Simulation summary

CdSnSiO5 (No. 15) (-0.8% strain applied along the [001] axis) was studied in hybrid DFT (HSE06), where its theoretical band gap equals 4.22 eV.

Within hybrid DFT (HSE06), LiScPb2O6 (No. 146) (-0.8% strain applied along the [11-20] axis) is found to have a theoretical smallest direct gap of 2.275 eV.

Nb6VPt (No. 200) was studied in DFT (PBEsol), where its bulk modulus equals 206 GPa.

In2Ga4NP4As (No. 1) (+1% (100) biaxial strain, out-of-plane dimension fixed) was studied in DFT (PBEsol) (remark: without LO-TO splitting), where its highest zone-center phonon frequency equals 520 cm⁻¹.